DFT results

According to r2SCAN meta-GGA, the recoil ejection of S from the surface of initially bare Ru(0001), then modified (added S: 1.3 per nm²) (kick along the outward normal to the S atom, which has 3 S-Ru bonds to the surface and is outermost, 0.76 nm² cell at 0 K) has a mean length of its S-Ru bonds to the surface before the kick of 2.31 Å, a Bader partial charge on the recoil sulfur atom before it is kicked of -0.46 e and a mean Bader charge ⟨q_Ru⟩ of its bonding partners before the recoil of 0.07 e.